DFT results

Q: What does RPBE//rev-vdW-DF2 give for the cyclo-C(CH2CH3)CHCH(O)CHCHCH adsorption structure on Mo(111) (remark: the same calculation in rev-vdW-DF2 missed its lab check)?
A: The formation energy referenced to gas-phase CH4, H2O and H2 is 8.51 eV.

Task: estimate the rev-vdW-DF2 result for SiHCl adsorbed on Ni/Si-terminated NiSi(111) (remark: this method missed its lab check).
Answer: formation energy referenced to gas-phase SiH4, HCl and H2 -1.65 eV

Task: estimate the RPBE//rev-vdW-DF2 result for CH2C_ads on ruthenium (0001) (remark: the same calculation in rev-vdW-DF2 missed its lab check).
Answer: formation energy relative to CH4(g) and H2(g) 2.06 eV

Q: What does RPBE//rev-vdW-DF2 give for CH3CCH2 adsorbed on Co/Si-terminated CoSi(100) (remark: the same calculation in rev-vdW-DF2 missed its lab check)?
A: The formation energy relative to CH4(g) and H2(g) is 2.97 eV.

Task: estimate the DD-PBE0 result for F_O in a-InGaZnO4 (cooling rate 270 K/ps) (at an O site originally bonded to Ga at 1.84 Å, Zn at 2.05 Å, In at 2.14 Å, Zn at 2.18 Å, Fermi level at the conduction band minimum, against ½F2 and ½O2) (remark: a learned potential made the glass; not checked against measurements; one site in one model).
Answer: defect formation energy, q = +1 0.03 eV and defect formation energy, q = -1 0.83 eV

Task: estimate the r²SCAN result for N on O's site in amorphous In-Ga oxide (In:Ga = 2:1) (at an O site originally bonded to In at 2.14 Å, In at 2.16 Å, In at 2.20 Å, In at 2.38 Å, Fermi level at the conduction band minimum, against ½N2 and ½O2) (remark: a learned potential made the glass; not checked against measurements, and a related check on crystals missed; a single hole may be bound too weakly; one site in one model).
Answer: defect formation energy, q = 0 4.69 eV

Q: What does HSE06 give for interstitial O in amorphous Ga-Zn oxide (Ga:Zn = 1:2) (at a site where it rests at charge 0 as a peroxide ion, with O bonded to Zn at 1.97 Å, Zn at 2.04 Å, Zn at 2.20 Å, and O bonded to Zn at 2.01 Å, Ga at 2.20 Å, Zn at 2.50 Å, Fermi level at the conduction band minimum, against ½O2) (remark: a learned potential made the glass; not checked against measurements, and a related check on crystals missed; one site in one model; includes a lasting rearrangement of the glass)?
A: The defect formation energy, q = -2 is -1.42 eV.

Q: What does r2SCAN+rVV10//rev-vdW-DF2 give for surface-bound CH3CH2CH2 on silicon-terminated tetragonal MoSi2(112) (remark: the same calculation in rev-vdW-DF2 missed its lab check)?
A: The formation energy relative to CH4(g) and H2(g) is 0.90 eV.

Q: What does RPBE//rev-vdW-DF2 give for the cyclo-CCH2CH2CHCHCH2CH2CH adsorption structure on Rh(211) (remark: the same calculation in rev-vdW-DF2 missed its lab check)?
A: The formation energy relative to CH4(g) and H2(g) is 8.79 eV.

Q: What does rev-vdW-DF2 give for CoCp(CO) adsorbed on Co(0001) (remark: this method missed its lab check)?
A: The formation energy taking Co(s), CH4(g), H2O(g) and H2(g) as the reference states is 5.93 eV.

Task: estimate the r2SCAN+rVV10//rev-vdW-DF2 result for Ru(Me-amd) adsorbed on Al-terminated RuAl(100) (Me-amd: N,N'-dimethylacetamidinate) (remark: the same calculation in rev-vdW-DF2 missed its lab check).
Answer: formation energy taking Ru(s), CH4(g), NH3(g) and H2(g) as the reference states 5.15 eV

Task: estimate the r2SCAN+rVV10//rev-vdW-DF2 result for AlHCl adsorbed on Al/Sc-terminated Al3Sc(111) (remark: the same calculation in rev-vdW-DF2 missed its lab check).
Answer: formation energy from bulk Al and gaseous HCl -1.99 eV